Calculated properties

[binary-encounter-Bethe (BEB) theory on G0W0 levels//ωB97X-D3(BJ)] gaseous AsH2(OEt), name: ethoxyarsine (remark: this method missed its lab check): maximum total ionisation cross section by electron impact = 12.3 Å²
[PBE0-D3(BJ)/SMD//B3LYP-D4] the aqueous cleavage of the Si-Sb bond of SiH2(OH)-SbH2 (a cluster model of antimony-doped silicon) by HF2⁻ with NH4⁺, 3 further explicit waters, etchant at 1 mol/L, its parts already together, associative path (remark: this method missed its lab check): Gibbs energy of activation at 25 °C taken as the largest increase from the reactants or any preceding minimum = 49.8 kJ/mol, log10(k_Eyring/s⁻¹) per bond at 25 °C with 1 mol/L pre-associated etchant = 4.1
[DD-RSH-CAM] diarsenic triselenide (space group C2/m), Nb at the As position, 4i Wyckoff site, 6 Se neighbours, mean distance 2.68 Å: distance between Nb and its nearest neighbor Se in the +2 charge state = 2.42 Å, Nb off-site displacement, q = +2 = 0.01 Å, distance between Nb and its nearest neighbor Se in the +1 charge state = 2.53 Å, Nb off-site displacement, q = +1 = 0.10 Å, distance between Nb and its nearest neighbor Se in the 0 charge state = 2.62 Å, Nb off-site displacement, q = 0 = 0.15 Å
[ωB97M-V/SMD//B3LYP-D4] aqueous oxidation of the Ge-Ge bond of GeH3-GeH3 (a cluster model of germanium) by peracetic acid with HF, concerted oxidation pathway, 3 extra explicit waters, 1 mol L⁻¹ pre-associated etchant (remark: this method missed its lab check; the change with temperature is unreliable; B3LYP-D4 and ωB97M-V disagree, so the saddle may be misplaced; probably too high, as this functional overestimates saddles with a long O-O bond; ωB97M-V's barriers for Ge and SiGe are far above those from measured etch rates): Gibbs energy of activation at 80 °C taken as the largest increase from the reactants or any preceding minimum = 169.0 kJ/mol, log10(k_Eyring/s⁻¹) per bond at 80 °C with 1 mol/L pre-associated etchant = -12.1